DFT results

According to ωB97M-V without VV10//ωB97X-D3(BJ), gaseous TeH(SiMe3) (name: hydrido(trimethylsilyl)tellurium) (remark: not checked against measurements) has a static electronic polarizability (αxx + αyy + αzz)/3 of 16.1 Å³. At the ωB97M-V without VV10//ωB97X-D3(BJ) level, gaseous Ir(Me-amd)(CO) (name: carbonyl(N,N'-dimethylacetamidinato)iridium) (remark: not checked against measurements) shows a static electronic polarizability (αxx + αyy + αzz)/3 of 18.4 Å³. According to ωB97M-V without VV10//ωB97X-D3(BJ), gaseous TaBr (name: tantalum monobromide) (remark: not checked against measurements; a ground state's spin is unsure) has a static electronic polarizability (αxx + αyy + αzz)/3 of 14.4 Å³. At the ωB97M-V without VV10//ωB97X-D3(BJ) level, gaseous BS (name: boron monosulfide) (remark: not checked against measurements) shows a static electronic polarizability (αxx + αyy + αzz)/3 of 5.22 Å³. At the ωB97M-V without VV10//ωB97X-D3(BJ) level, gaseous Ru(dmae) (name: (2-dimethylaminoethoxo)ruthenium) (remark: not checked against measurements; a ground state's spin is unsure) shows a static electronic polarizability (αxx + αyy + αzz)/3 of 16.6 Å³. At the ωB97M-V without VV10//ωB97X-D3(BJ) level, gaseous OsOCl3 (name: trichlorooxoosmium) (remark: not checked against measurements) shows a static electronic polarizability (αxx + αyy + αzz)/3 of 13.1 Å³. According to ωB97M-V without VV10//ωB97X-D3(BJ), gaseous Cu(acac)(C2H4) (name: (acetylacetonato)(ethylene)copper) (remark: not checked against measurements) has a static electronic polarizability (αxx + αyy + αzz)/3 of 18.0 Å³. At the ωB97M-V without VV10//ωB97X-D3(BJ) level, gaseous IrCp(NH3) (name: ammine(cyclopentadienyl)iridium) (remark: not checked against measurements) shows a static electronic polarizability (αxx + αyy + αzz)/3 of 16.1 Å³. According to ωB97M-V without VV10//ωB97X-D3(BJ), gaseous IrCp(cod) (name: (1,5-cyclooctadiene)(cyclopentadienyl)iridium) (remark: not checked against measurements) has a static electronic polarizability (αxx + αyy + αzz)/3 of 25.7 Å³. According to ωB97M-V without VV10//ωB97X-D3(BJ), gaseous GaMe2(CH2Ph) (name: (benzyl)dimethylgallium) (remark: not checked against measurements) has a static electronic polarizability (αxx + αyy + αzz)/3 of 20.4 Å³. According to ωB97M-V without VV10//ωB97X-D3(BJ), gaseous TeF2 (name: tellurium difluoride) (remark: not checked against measurements) has a static electronic polarizability (αxx + αyy + αzz)/3 of 5.70 Å³. At the ωB97M-V without VV10//ωB97X-D3(BJ) level, gaseous TeO2Br2 (name: dibromodioxotellurium) (remark: not checked against measurements) shows a static electronic polarizability (αxx + αyy + αzz)/3 of 13.5 Å³. According to ωB97M-V without VV10//ωB97X-D3(BJ), gaseous YCl3(NCMe) (name: (acetonitrile)trichloroyttrium) (remark: not checked against measurements) has a static electronic polarizability (αxx + αyy + αzz)/3 of 16.4 Å³. According to ωB97M-V without VV10//ωB97X-D3(BJ), gaseous SeI (name: selenium monoiodide) (remark: not checked against measurements) has a static electronic polarizability (αxx + αyy + αzz)/3 of 9.43 Å³. At the ωB97M-V without VV10//ωB97X-D3(BJ) level, gaseous GeHBr3 (name: tribromogermane) (remark: not checked against measurements) shows a static electronic polarizability (αxx + αyy + αzz)/3 of 14.2 Å³. According to ωB97M-V without VV10//ωB97X-D3(BJ), gaseous Zr(MeCp)Me(OMe) (name: methoxo(methyl)(methylcyclopentadienyl)zirconium) (remark: not checked against measurements) has a static electronic polarizability (αxx + αyy + αzz)/3 of 21.4 Å³. At the ωB97M-V without VV10//ωB97X-D3(BJ) level, gaseous InCl2(NSi2H6) (name: dichloro(disilylamido)indium) (remark: not checked against measurements) shows a static electronic polarizability (αxx + αyy + αzz)/3 of 18.0 Å³. At the ωB97M-V without VV10//ωB97X-D3(BJ) level, gaseous La(NH2) (name: amidolanthanum) (remark: not checked against measurements) shows a static electronic polarizability (αxx + αyy + αzz)/3 of 28.9 Å³. At the ωB97M-V without VV10//ωB97X-D3(BJ) level, gaseous BMe2 (name: dimethylboron) (remark: not checked against measurements) shows a static electronic polarizability (αxx + αyy + αzz)/3 of 7.07 Å³. According to ωB97M-V without VV10//ωB97X-D3(BJ), gaseous MoO(acac) (name: (acetylacetonato)oxomolybdenum) (remark: not checked against measurements; a ground state's spin is unsure) has a static electronic polarizability (αxx + αyy + αzz)/3 of 17.9 Å³. According to ωB97M-V without VV10//ωB97X-D3(BJ), gaseous LaMeCl2 (name: dichloro(methyl)lanthanum) (remark: not checked against measurements) has a static electronic polarizability (αxx + αyy + αzz)/3 of 13.2 Å³. At the ωB97M-V without VV10//ωB97X-D3(BJ) level, gaseous ReMe (name: methylrhenium) (remark: not checked against measurements) shows a static electronic polarizability (αxx + αyy + αzz)/3 of 11.2 Å³. According to ωB97M-V without VV10//ωB97X-D3(BJ), gaseous Nb(NtBu)(NEt2)2 (name: (tert-butylimido)bis(diethylamido)niobium) (remark: not checked against measurements) has a static electronic polarizability (αxx + αyy + αzz)/3 of 34.0 Å³. According to ωB97M-V without VV10//ωB97X-D3(BJ), gaseous MoHF4 (name: tetrafluorohydridomolybdenum) (remark: not checked against measurements) has a static electronic polarizability (αxx + αyy + αzz)/3 of 6.43 Å³.